Relaxed structures from a DFT study of these cases:
- a Ga dangling bond (backed by three N) with Zn in place of the Ga near the interface of Si3N4 on the polar faces of GaN
- a Ga dangling bond (backed by three N) near the interface of Si3N4 on the polar faces of GaN

They can include metastable forms and reference structures, such as a clean host or a free molecule. Learned potentials proposed many of the starting structures, and made any amorphous part.

A periodic cell (Ga74H20N146Si50Zn), relaxed in r2SCAN:
291
Lattice="11.4786 0 0 -0.4415 11.4701 0 -0.2932 -0.2245 23.9293" pbc="T T T"
H 7.232 10.301 0.018
N 10.16 1.232 0.439
N 0.032 6.629 0.542
N 9.183 4.405 0.684
N 1.684 0.431 0.834
N 6.991 1.965 0.793
N 3.838 2.713 0.839
N 0.761 3.565 0.835
N 6.131 4.98 0.765
N 2.166 8.855 0.827
N 10.537 9.634 0.777
N 4.301 11.091 0.779
N 3.056 5.774 0.859
N 8.302 7.354 0.922
N 5.262 8.077 0.889
N 7.414 10.403 1.006
Ga 8.736 2.498 1.248
Ga 10.132 7.838 1.344
Ga 9.229 10.971 1.309
Ga 6.527 0.273 1.447
Ga 0.402 1.677 1.356
Ga 5.69 3.17 1.408
Ga 10.949 4.873 1.418
Ga 4.75 6.26 1.412
Ga 1.783 7.027 1.362
Ga 0.839 10.182 1.381
Ga 3.369 0.9 1.453
Ga 2.582 4.085 1.464
Ga 7.845 5.559 1.459
Ga 3.915 9.337 1.488
Ga 6.996 8.613 1.553
N 0.353 1.737 3.333
N 8.793 2.502 3.264
N 10.964 4.829 3.336
N 1.69 7.084 3.345
N 10.102 7.842 3.305
N 9.216 10.934 3.288
N 6.529 0.193 3.398
N 3.47 0.944 3.402
N 5.65 3.256 3.367
N 2.568 3.998 3.405
N 7.872 5.546 3.377
N 4.811 6.312 3.38
N 3.907 9.36 3.407
N 0.811 10.12 3.355
N 6.999 8.608 3.456
Ga 1.679 0.446 3.987
Ga 10.087 1.232 3.985
Ga 7.009 1.993 3.957
Ga 3.897 2.729 4.029
Ga 0.8 3.506 3.994
Ga 9.208 4.263 3.979
Ga 6.098 5.025 4.018
Ga 3.021 5.802 3.981
Ga -0.055 6.598 4.012
Ga 8.348 7.331 4.013
Ga 2.118 8.857 4.013
Ga 10.526 9.643 3.968
Ga 7.453 10.423 4.001
Ga 5.227 8.078 4.053
Ga 4.339 11.154 4.054
N 10.085 1.217 5.948
N 7.002 1.982 5.926
N 0.805 3.506 5.947
N 9.21 4.269 5.929
N 3.018 5.797 5.944
N 10.52 9.64 5.926
N 1.684 0.451 5.959
N 3.896 2.734 5.979
N 6.11 5.025 5.958
N -0.071 6.576 5.957
N 8.337 7.338 5.953
N 5.224 8.086 5.985
N 2.125 8.866 5.959
N 7.45 10.407 5.951
N 4.337 11.153 5.998
Ga 6.558 0.202 6.592
Ga 3.441 0.957 6.632
Ga 0.371 1.727 6.614
Ga 8.758 2.487 6.582
Ga 5.668 3.237 6.59
Ga 2.571 4.017 6.599
Ga 10.975 4.782 6.588
Ga 7.879 5.546 6.561
Ga 4.78 6.291 6.597
Ga 1.707 7.078 6.589
Ga 10.098 7.871 6.596
Ga 6.999 8.619 6.574
Ga 3.889 9.36 6.602
Ga 0.802 10.14 6.608
Ga 9.21 10.905 6.606
N 6.55 0.188 8.549
N 8.751 2.492 8.533
N 5.663 3.23 8.541
N 10.987 4.783 8.539
N 7.874 5.558 8.497
N 4.784 6.275 8.543
N 1.711 7.078 8.529
N 10.102 7.893 8.543
N 6.992 8.621 8.518
N 3.886 9.335 8.536
N 3.44 0.953 8.597
N 0.373 1.726 8.58
N 2.571 4.012 8.556
N 0.805 10.128 8.572
N 9.208 10.901 8.567
Ga 9.2 4.294 9.126
Ga -0.059 6.592 9.134
Ga 8.329 7.346 9.118
Ga 5.23 8.067 9.137
Ga 10.076 1.222 9.191
Ga 6.987 1.971 9.185
Ga 3.896 2.756 9.224
Ga 0.827 3.506 9.24
Ga 6.126 5.008 9.159
Ga 3.007 5.793 9.2
Ga 2.127 8.85 9.213
Ga 7.437 10.392 9.191
Ga 4.332 11.11 9.166
Ga 1.668 0.424 9.264
Ga 10.538 9.666 9.278
N 8.34 7.367 11.033
N 10.043 1.24 11.13
N 9.195 4.334 11.051
N 6.147 4.976 11.111
N 2.999 5.803 11.145
N -0.064 6.626 11.054
N 5.249 8.018 11.071
N 4.334 11.019 11.095
N 1.616 0.392 11.229
N 6.987 1.957 11.153
N 3.903 2.802 11.19
N 0.824 3.52 11.237
N 2.14 8.825 11.17
N 7.425 10.39 11.165
N 10.54 9.719 11.306
Zn 3.456 0.928 11.524
Ga 10.959 4.859 11.648
Ga 6.466 0.159 11.724
Ga 8.765 2.559 11.695
Ga 7.87 5.617 11.715
Ga 4.796 6.234 11.702
Ga 10.085 7.884 11.726
Ga 6.994 8.579 11.695
Ga 3.932 9.256 11.734
Ga 0.337 1.701 11.846
Ga 5.666 3.209 11.771
Ga 1.67 7.048 11.81
Ga 9.129 10.988 11.846
Ga 2.6 4.049 11.925
Ga 0.92 10.099 11.99
H 0.183 1.535 13.388
N 6.089 0.093 13.573
N 8.947 2.945 13.55
N 10.796 5.196 13.583
N 8.083 5.771 13.635
N 5.022 6.097 13.601
N 9.998 7.815 13.627
N 6.986 8.283 13.59
N 1.403 7.122 13.737
N 4.065 8.671 13.738
N 2.961 4.275 13.803
N 9.025 -0.011 13.93
N 5.594 3.133 13.903
H -0.009 4.533 13.997
N 1.582 9.812 13.952
H 6.57 3.412 14.077
Si 9.155 4.568 14.08
Si 8.403 7.417 14.146
H 4.261 9.612 14.114
Si 5.5 7.606 14.191
Si -0.216 6.834 14.261
H 0.459 2.665 14.447
Si 4.561 4.655 14.366
Si 2.388 8.33 14.475
H 9.319 10.949 14.474
Si 6.963 11.176 14.618
Si 5.715 1.396 14.674
Si 8.881 1.705 14.71
N 0.565 3.402 15.15
Si 0.912 10.591 15.246
N 7.326 1.374 15.342
Si 2.183 3.913 15.268
N 1.552 0.799 15.497
N 9.214 4.32 15.748
N 10.687 10.648 15.67
N 3.38 2.743 15.849
N 4.688 0.493 15.916
N 10.131 1.835 15.905
N 5.699 7.646 15.904
N 8.472 7.859 15.854
N 6.587 10.171 15.92
N -0.384 6.787 16.013
N 4.713 4.842 16.096
Si 10.63 3.462 16.173
N 2.81 8.036 16.167
Si -0.073 0.804 16.278
Si 3.039 1.183 16.287
H 9.052 5.11 16.359
N 1.957 5.259 16.398
Si 7.042 8.585 16.439
Si 9.808 7.582 16.895
Si 4.381 7.926 16.898
N 1.296 10.023 16.893
Si 5.28 10.864 16.924
Si 4.545 3.352 16.991
H 6.462 2.101 17.104
Si 3.448 5.4 17.207
Si 0.505 5.755 17.153
Si -0.357 10.194 17.292
N 4.25 9.579 17.523
N 11.083 4.21 17.614
Si 2.515 9.161 17.602
N 5.708 2.382 17.736
H 6.816 6.041 17.836
N 2.598 1.354 17.929
N 10.306 8.915 17.935
N -0.13 0.312 18
N 9.401 6.432 18.087
N 4.067 6.702 18.106
N 6.857 0.121 18.175
N 3.495 4.005 18.201
N 7.088 8.769 18.151
H 2.055 0.61 18.341
H 8.753 2.134 18.643
N 0.61 6.748 18.589
Si 7.931 5.986 18.794
Si 2.676 2.732 18.94
Si 7.377 10.361 18.881
N 9.652 2.202 19.113
Si 10.067 3.884 19.05
Si 5.916 1.274 19.16
N 8.359 4.421 19.336
N 2.114 8.847 19.337
Si 10.372 0.683 19.414
Si 10.571 6.51 19.372
N 8.986 10.671 19.498
Si 10.116 9.294 19.64
Si 6.508 8.124 19.719
Si 4.282 6.275 19.828
Si 1.609 7.266 19.944
N 4.981 -0.069 19.953
N 1.303 3.026 19.967
N 3.823 2.296 20.118
N 10.933 4.975 20.076
N 5.432 4.898 20.168
N 7.503 6.858 20.245
N 2.57 5.859 20.275
N 9.903 7.77 20.316
N 4.901 7.923 20.275
N 6.646 9.753 20.318
N 6.407 2.469 20.379
Si 7.12 4.035 20.44
N 2.146 0.318 20.507
Si 1.128 4.652 20.615
N -0.023 9.887 20.595
Si 1.722 10.062 20.583
Si 3.779 0.737 20.797
Si 4.901 3.365 20.76
Si 4.785 9.733 20.806
N 10.992 0.935 21.133
Si 1.133 1.595 21.056
H -0.384 10.699 21.112
Si 8.699 7.371 21.47
H 0.166 8.23 21.523
N 0.707 7.367 21.564
N 3.141 9.875 21.677
Si 7.264 10.094 21.918
N 8.366 0.285 22.143
N 7.365 4.303 22.176
N 0.776 4.828 22.323
N 8.21 8.745 22.32
N 4.517 3.636 22.416
N 9.549 6.025 22.361
N 5.533 10.146 22.405
H 7.565 0.824 22.494
N 4.081 0.938 22.473
Si 9.805 1.258 22.498
N 1.677 2.299 22.538
N 10.123 3.033 22.518
H 5.495 6.119 22.566
Si -0.16 6.236 22.651
Si 8.971 4.395 22.838
Si 5.787 4.722 22.946
Si 3.429 2.404 23.048
Si 0.382 3.35 23.043
Si 4.053 10.826 22.96
H 1.93 8.629 23.734
H 10.172 9.393 23.685
H 7.954 7.28 23.84
H 5.006 7.906 23.798

A periodic cell (Ga74H20N146Si50Zn, charge +2), relaxed in r2SCAN:
291
Lattice="11.4786 0 0 -0.4415 11.4701 0 -0.2932 -0.2245 23.9293" pbc="T T T"
H 7.225 10.296 0.019
N 10.158 1.229 0.439
N 0.029 6.629 0.542
N 9.18 4.402 0.685
N 6.987 1.963 0.796
N 3.837 2.713 0.84
N 0.756 3.565 0.838
N 6.127 4.979 0.764
N 2.165 8.856 0.822
N 10.534 9.633 0.772
N 4.297 11.091 0.781
N 1.68 0.441 0.887
N 3.048 5.772 0.907
N 8.297 7.351 0.921
N 5.259 8.077 0.884
N 7.41 10.4 1.005
Ga 8.733 2.497 1.256
Ga 10.122 7.84 1.348
Ga 9.224 10.967 1.314
Ga 0.375 1.692 1.374
Ga 5.691 3.172 1.417
Ga 10.942 4.874 1.426
Ga 4.768 6.266 1.417
Ga 1.762 7.041 1.376
Ga 0.83 10.165 1.383
Ga 6.529 0.268 1.455
Ga 3.391 0.904 1.468
Ga 2.57 4.06 1.477
Ga 7.844 5.558 1.464
Ga 3.915 9.336 1.493
Ga 6.995 8.611 1.558
N 0.35 1.736 3.338
N 8.789 2.499 3.264
N 10.961 4.827 3.339
N 1.688 7.082 3.346
N 10.1 7.841 3.304
N 0.81 10.122 3.349
N 9.214 10.932 3.288
N 6.527 0.192 3.4
N 3.466 0.943 3.407
N 5.648 3.253 3.369
N 2.565 3.999 3.409
N 7.868 5.544 3.378
N 4.804 6.309 3.377
N 3.905 9.359 3.407
N 6.996 8.606 3.457
Ga 1.675 0.445 3.999
Ga 10.079 1.228 3.992
Ga 7.008 1.99 3.966
Ga 3.898 2.728 4.037
Ga 0.793 3.507 4.004
Ga 9.203 4.261 3.985
Ga 6.098 5.023 4.022
Ga 3.018 5.802 3.995
Ga -0.062 6.596 4.018
Ga 8.345 7.329 4.018
Ga 2.119 8.858 4.018
Ga 10.52 9.641 3.971
Ga 7.451 10.419 4.006
Ga 5.225 8.079 4.056
Ga 4.34 11.15 4.061
N 10.084 1.215 5.949
N 7 1.98 5.929
N 9.208 4.266 5.931
N 3.015 5.795 5.949
N 10.52 9.638 5.925
N 1.682 0.448 5.963
N 3.893 2.732 5.983
N 0.804 3.503 5.951
N 6.106 5.024 5.959
N -0.072 6.574 5.959
N 8.336 7.335 5.954
N 5.221 8.083 5.985
N 2.122 8.863 5.959
N 7.448 10.404 5.952
N 4.335 11.151 6
Ga 6.557 0.2 6.595
Ga 3.439 0.954 6.637
Ga 0.368 1.724 6.619
Ga 8.756 2.485 6.586
Ga 5.668 3.235 6.595
Ga 2.569 4.014 6.605
Ga 10.972 4.78 6.591
Ga 7.878 5.544 6.563
Ga 4.778 6.29 6.603
Ga 1.704 7.075 6.594
Ga 10.095 7.868 6.597
Ga 6.998 8.616 6.576
Ga 3.887 9.357 6.604
Ga 0.799 10.136 6.612
Ga 9.208 10.902 6.608
N 8.751 2.489 8.536
N 5.661 3.226 8.545
N 10.986 4.779 8.542
N 7.873 5.554 8.499
N 4.782 6.271 8.548
N 1.711 7.073 8.534
N 10.1 7.889 8.544
N 6.99 8.617 8.52
N 3.885 9.332 8.538
N 6.549 0.185 8.55
N 3.439 0.95 8.601
N 0.372 1.724 8.583
N 2.57 4.008 8.563
N 0.805 10.125 8.574
N 9.208 10.899 8.567
Ga 9.198 4.29 9.126
Ga -0.062 6.589 9.134
Ga 8.327 7.343 9.116
Ga 5.231 8.065 9.137
Ga 10.075 1.219 9.192
Ga 6.988 1.966 9.183
Ga 3.894 2.751 9.223
Ga 0.824 3.501 9.24
Ga 6.126 5.005 9.157
Ga 3.007 5.79 9.2
Ga 2.126 8.846 9.21
Ga 7.437 10.388 9.188
Ga 4.333 11.107 9.164
Ga 1.665 0.421 9.264
Ga 10.535 9.662 9.274
N 8.339 7.364 11.034
N 10.045 1.238 11.133
N 9.194 4.33 11.053
N 6.148 4.973 11.115
N -0.065 6.622 11.057
N 5.249 8.013 11.075
N 4.334 11.015 11.096
N 1.614 0.39 11.232
N 6.988 1.951 11.154
N 3.904 2.794 11.2
N 0.825 3.517 11.244
N 3.002 5.796 11.156
N 2.139 8.819 11.171
N 7.426 10.386 11.164
N 10.538 9.713 11.306
Zn 3.455 0.918 11.522
Ga 10.957 4.855 11.644
Ga 6.469 0.152 11.717
Ga 8.766 2.555 11.694
Ga 7.873 5.614 11.708
Ga 4.801 6.231 11.697
Ga 10.083 7.881 11.72
Ga 6.995 8.578 11.691
Ga 3.931 9.252 11.726
Ga 5.671 3.204 11.756
Ga 1.667 7.044 11.803
Ga 9.13 10.985 11.839
Ga 0.335 1.697 11.85
Ga 2.601 4.04 11.911
Ga 0.914 10.095 11.976
H 0.185 1.544 13.397
N 6.099 0.084 13.571
N 8.938 2.942 13.554
N 10.789 5.192 13.584
N 8.077 5.771 13.637
N 5.026 6.09 13.608
N 9.996 7.803 13.627
N 6.984 8.284 13.594
N 1.411 7.1 13.743
N 4.062 8.662 13.741
N 2.981 4.276 13.825
N 9.033 -0.017 13.93
N 5.6 3.125 13.919
H -0.018 4.526 13.992
N 1.57 9.787 13.955
H 6.583 3.395 14.073
Si 9.15 4.563 14.083
H 4.258 9.605 14.112
Si 8.399 7.418 14.15
Si 5.501 7.612 14.195
Si -0.221 6.822 14.264
Si 4.6 4.645 14.385
H 0.464 2.675 14.451
Si 2.392 8.32 14.475
H 9.328 10.943 14.47
Si 6.974 11.164 14.614
Si 5.736 1.387 14.664
Si 8.887 1.696 14.707
N 0.563 3.412 15.158
Si 0.907 10.579 15.246
N 7.333 1.362 15.347
Si 2.166 3.937 15.294
N 1.556 0.79 15.49
N 10.685 10.645 15.673
N 9.211 4.324 15.754
N 4.69 0.51 15.908
N 10.134 1.836 15.907
N 3.356 2.767 15.863
N 5.7 7.64 15.908
N 8.473 7.857 15.858
N 6.585 10.166 15.92
N -0.382 6.787 16.018
N 4.73 4.84 16.112
Si 10.623 3.463 16.18
N 2.815 8.029 16.173
Si -0.074 0.801 16.276
Si 3.038 1.181 16.272
H 9.046 5.117 16.36
N 1.963 5.273 16.417
Si 7.043 8.582 16.443
Si 9.808 7.582 16.899
Si 4.387 7.925 16.904
N 1.293 10.016 16.894
Si 5.285 10.871 16.917
Si 4.557 3.355 17
H 6.469 2.098 17.111
Si 3.459 5.406 17.221
Si 0.498 5.759 17.163
Si -0.358 10.193 17.294
N 4.242 9.586 17.51
N 11.085 4.212 17.622
Si 2.51 9.159 17.607
N 5.703 2.365 17.737
H 6.82 6.036 17.839
N 2.597 1.357 17.918
N 10.306 8.912 17.94
N -0.123 0.312 18.002
N 9.408 6.434 18.098
N 4.076 6.706 18.116
N 6.852 0.117 18.176
N 3.498 4.001 18.203
N 7.085 8.767 18.154
H 2.004 0.629 18.294
H 8.755 2.135 18.648
N 0.611 6.748 18.6
Si 7.936 5.983 18.797
Si 2.678 2.723 18.944
Si 7.377 10.359 18.884
N 9.656 2.202 19.115
Si 10.071 3.881 19.057
Si 5.911 1.263 19.168
N 8.368 4.422 19.346
N 2.119 8.844 19.339
Si 10.374 0.682 19.415
Si 10.574 6.511 19.384
N 8.986 10.672 19.497
Si 10.113 9.299 19.64
Si 6.512 8.127 19.723
Si 4.29 6.278 19.839
Si 1.615 7.265 19.949
N 4.983 -0.081 19.957
N 1.316 3.022 19.98
N 3.84 2.283 20.103
N 10.949 4.974 20.081
N 5.437 4.896 20.165
N 7.511 6.861 20.25
N 2.577 5.857 20.28
N 9.9 7.773 20.326
N 4.906 7.921 20.283
N 6.65 9.753 20.323
N 6.411 2.468 20.373
Si 7.128 4.031 20.445
N 2.147 0.316 20.5
Si 1.145 4.651 20.623
N -0.023 9.881 20.599
Si 1.723 10.06 20.584
Si 3.78 0.729 20.798
Si 4.903 3.363 20.759
Si 4.788 9.727 20.814
N 10.992 0.928 21.135
Si 1.13 1.586 21.059
H -0.387 10.689 21.122
Si 8.697 7.369 21.485
H 0.17 8.233 21.529
N 0.699 7.36 21.559
N 3.138 9.872 21.68
Si 7.265 10.095 21.924
N 8.362 0.286 22.144
N 7.363 4.299 22.179
N 0.785 4.823 22.332
N 8.209 8.745 22.328
N 4.51 3.634 22.412
N 9.552 6.018 22.36
N 5.533 10.143 22.409
H 7.562 0.825 22.497
N 4.079 0.935 22.473
Si 9.802 1.255 22.501
N 1.671 2.281 22.55
N 10.123 3.031 22.516
H 5.489 6.115 22.562
Si -0.162 6.231 22.658
Si 8.969 4.39 22.844
Si 5.786 4.72 22.947
Si 0.374 3.343 23.047
Si 4.054 10.823 22.965
Si 3.431 2.398 23.051
H 1.931 8.625 23.729
H 10.162 9.389 23.68
H 7.945 7.278 23.84
H 5.007 7.908 23.794

A periodic cell (Ga74H20N146Si50Zn), relaxed in HSE06:
291
Lattice="11.4786 0 0 -0.4415 11.4701 0 -0.2932 -0.2245 23.9293" pbc="T T T"
H 7.236 10.296 0.018
N 10.161 1.231 0.439
N 0.029 6.629 0.535
N 9.184 4.405 0.68
N 6.993 1.964 0.811
N 3.839 2.713 0.836
N 0.762 3.565 0.831
N 6.131 4.979 0.761
N 2.165 8.856 0.834
N 10.537 9.635 0.785
N 4.303 11.087 0.773
N 1.685 0.431 0.853
N 3.055 5.774 0.878
N 8.304 7.355 0.923
N 5.263 8.076 0.896
N 7.415 10.4 1.004
Ga 8.738 2.498 1.249
Ga 10.133 7.839 1.348
Ga 9.229 10.97 1.312
Ga 6.529 0.269 1.448
Ga 0.403 1.679 1.357
Ga 5.691 3.171 1.409
Ga 10.951 4.874 1.412
Ga 4.751 6.259 1.416
Ga 1.78 7.027 1.363
Ga 0.839 10.182 1.391
Ga 3.374 0.9 1.451
Ga 2.582 4.081 1.465
Ga 7.845 5.56 1.455
Ga 3.916 9.337 1.491
Ga 6.998 8.612 1.558
N 0.352 1.738 3.334
N 8.795 2.502 3.266
N 10.964 4.829 3.332
N 1.688 7.084 3.348
N 10.103 7.842 3.308
N 9.216 10.934 3.292
N 6.53 0.191 3.4
N 3.473 0.943 3.402
N 5.65 3.257 3.368
N 2.568 3.995 3.406
N 7.873 5.545 3.375
N 4.813 6.312 3.384
N 3.908 9.36 3.409
N 0.811 10.119 3.362
N 7.001 8.608 3.46
Ga 1.68 0.448 3.984
Ga 10.087 1.232 3.987
Ga 7.01 1.992 3.953
Ga 3.898 2.728 4.029
Ga 0.799 3.506 3.994
Ga 9.209 4.264 3.978
Ga 6.1 5.025 4.019
Ga 3.021 5.801 3.978
Ga -0.056 6.597 4.013
Ga 8.348 7.33 4.015
Ga 2.119 8.856 4.016
Ga 10.525 9.643 3.972
Ga 7.453 10.422 4.004
Ga 5.227 8.078 4.055
Ga 4.34 11.153 4.056
N 10.085 1.216 5.949
N 7.003 1.981 5.925
N 0.804 3.506 5.948
N 9.211 4.268 5.929
N 3.018 5.797 5.943
N 10.52 9.639 5.929
N 1.685 0.451 5.959
N 3.897 2.733 5.98
N 6.111 5.024 5.959
N -0.071 6.575 5.958
N 8.338 7.336 5.955
N 5.225 8.086 5.987
N 2.126 8.864 5.961
N 7.45 10.405 5.954
N 4.338 11.152 6
Ga 6.558 0.202 6.592
Ga 3.442 0.956 6.633
Ga 0.372 1.727 6.612
Ga 8.757 2.486 6.581
Ga 5.669 3.236 6.589
Ga 2.572 4.016 6.597
Ga 10.975 4.782 6.588
Ga 7.88 5.545 6.562
Ga 4.779 6.29 6.597
Ga 1.708 7.076 6.589
Ga 10.097 7.869 6.597
Ga 7 8.618 6.576
Ga 3.89 9.359 6.603
Ga 0.802 10.139 6.607
Ga 9.21 10.904 6.608
N 6.551 0.187 8.55
N 8.75 2.491 8.533
N 5.663 3.229 8.54
N 10.986 4.782 8.539
N 7.875 5.556 8.499
N 4.783 6.273 8.543
N 1.711 7.076 8.53
N 10.101 7.891 8.545
N 6.991 8.619 8.521
N 3.887 9.334 8.538
N 3.441 0.951 8.598
N 0.373 1.726 8.579
N 2.571 4.011 8.555
N 0.804 10.126 8.57
N 9.208 10.899 8.569
Ga 9.2 4.292 9.127
Ga -0.06 6.591 9.135
Ga 8.328 7.344 9.119
Ga 5.23 8.065 9.138
Ga 10.076 1.222 9.189
Ga 6.987 1.97 9.185
Ga 3.896 2.756 9.221
Ga 0.828 3.505 9.237
Ga 6.126 5.007 9.159
Ga 3.007 5.792 9.2
Ga 2.127 8.848 9.211
Ga 7.437 10.39 9.193
Ga 4.335 11.108 9.168
Ga 1.666 0.422 9.259
Ga 10.538 9.664 9.277
N 8.338 7.364 11.034
N 10.042 1.239 11.128
N 9.196 4.332 11.052
N 6.148 4.973 11.111
N 2.999 5.803 11.146
N -0.065 6.624 11.055
N 5.249 8.013 11.073
N 4.339 11.013 11.097
N 1.613 0.388 11.223
N 6.987 1.956 11.153
N 3.904 2.802 11.188
N 0.825 3.521 11.232
N 2.139 8.823 11.169
N 7.425 10.387 11.169
N 10.538 9.715 11.307
Zn 3.455 0.924 11.519
Ga 10.959 4.856 11.647
Ga 6.468 0.158 11.727
Ga 8.764 2.557 11.695
Ga 7.871 5.614 11.715
Ga 4.796 6.23 11.705
Ga 10.082 7.88 11.728
Ga 6.994 8.575 11.698
Ga 3.931 9.25 11.731
Ga 0.338 1.701 11.836
Ga 5.665 3.208 11.768
Ga 1.668 7.048 11.811
Ga 9.13 10.988 11.841
Ga 2.602 4.049 11.922
Ga 0.918 10.098 11.985
H 0.186 1.536 13.385
N 6.096 0.106 13.579
N 8.947 2.943 13.55
N 10.799 5.191 13.584
N 8.086 5.763 13.634
N 5.025 6.085 13.604
N 9.992 7.806 13.627
N 6.983 8.271 13.593
N 1.396 7.127 13.738
N 4.061 8.662 13.737
N 2.958 4.274 13.805
N 9.025 -0.004 13.938
N 5.59 3.13 13.911
H -0.01 4.531 14.003
N 1.581 9.812 13.953
H 6.563 3.412 14.083
Si 9.161 4.565 14.077
Si 8.399 7.406 14.148
H 4.262 9.597 14.116
Si 5.497 7.596 14.191
Si -0.221 6.829 14.261
Si 4.556 4.647 14.371
H 0.468 2.662 14.461
Si 2.385 8.331 14.476
H 9.319 10.961 14.482
Si 6.965 11.188 14.626
Si 5.719 1.402 14.682
Si 8.885 1.709 14.715
N 0.571 3.402 15.158
Si 0.917 10.591 15.25
Si 2.186 3.919 15.275
N 7.329 1.379 15.35
N 1.559 0.799 15.502
N 9.219 4.317 15.744
N 10.694 10.654 15.67
N 4.691 0.503 15.918
N 10.14 1.837 15.905
N 3.381 2.749 15.85
N 5.696 7.646 15.903
N 8.468 7.854 15.855
N 6.586 10.174 15.92
N -0.391 6.783 16.011
N 4.703 4.843 16.101
Si 10.634 3.463 16.172
N 2.81 8.037 16.168
Si -0.064 0.806 16.279
Si 3.043 1.189 16.29
H 9.056 5.104 16.356
N 1.951 5.26 16.406
Si 7.039 8.587 16.433
Si 9.806 7.58 16.894
Si 4.381 7.93 16.896
N 1.296 10.023 16.892
Si 5.281 10.868 16.923
Si 4.538 3.354 16.995
H 6.448 2.09 17.104
Si 3.442 5.403 17.21
Si 0.494 5.755 17.154
Si -0.356 10.197 17.291
N 4.247 9.582 17.513
N 11.078 4.217 17.614
Si 2.515 9.159 17.596
N 5.697 2.376 17.735
H 6.816 6.05 17.841
N 2.594 1.363 17.928
N 10.304 8.915 17.928
N -0.128 0.313 17.999
N 9.405 6.431 18.089
N 4.064 6.707 18.105
N 7.084 8.774 18.147
N 6.845 0.124 18.176
N 3.497 4.011 18.209
H 2.051 0.62 18.338
N 0.607 6.752 18.585
H 8.748 2.144 18.679
Si 7.934 5.991 18.797
Si 2.681 2.733 18.945
Si 7.372 10.365 18.875
Si 10.069 3.893 19.049
N 9.663 2.21 19.112
Si 5.901 1.281 19.16
N 8.362 4.427 19.341
N 2.117 8.846 19.331
Si 10.377 0.686 19.413
Si 10.573 6.515 19.374
N 8.984 10.677 19.487
Si 10.113 9.299 19.629
Si 6.508 8.127 19.713
Si 4.281 6.28 19.824
Si 1.607 7.267 19.935
N 4.983 -0.07 19.952
N 1.313 3.033 19.972
N 3.835 2.286 20.112
N 10.938 4.98 20.074
N 5.431 4.903 20.177
N 7.502 6.861 20.244
N 2.568 5.864 20.27
N 9.899 7.777 20.313
N 4.902 7.927 20.269
N 6.647 9.755 20.313
N 6.408 2.479 20.372
Si 7.116 4.048 20.439
N 2.145 0.321 20.501
Si 1.132 4.661 20.613
N -0.02 9.891 20.577
Si 1.724 10.064 20.57
Si 3.779 0.728 20.8
Si 4.904 3.363 20.76
Si 4.788 9.739 20.799
N 10.997 0.935 21.133
Si 1.137 1.601 21.053
H -0.379 10.702 21.095
N 0.697 7.362 21.545
Si 8.696 7.374 21.465
H 0.151 8.221 21.495
N 3.145 9.889 21.663
Si 7.268 10.092 21.912
N 8.375 0.279 22.145
N 7.366 4.305 22.174
N 0.776 4.829 22.32
N 8.204 8.742 22.317
N 4.518 3.631 22.414
N 9.547 6.026 22.355
N 5.535 10.148 22.396
H 7.571 0.823 22.474
N 4.078 0.937 22.473
Si 9.811 1.256 22.502
N 1.679 2.301 22.537
N 10.124 3.031 22.52
H 5.489 6.115 22.564
Si -0.167 6.233 22.641
Si 8.972 4.395 22.836
Si 5.787 4.719 22.941
Si 3.429 2.403 23.045
Si 0.381 3.351 23.04
Si 4.057 10.827 22.953
H 1.927 8.633 23.743
H 10.175 9.393 23.696
H 7.96 7.287 23.844
H 5.009 7.903 23.808
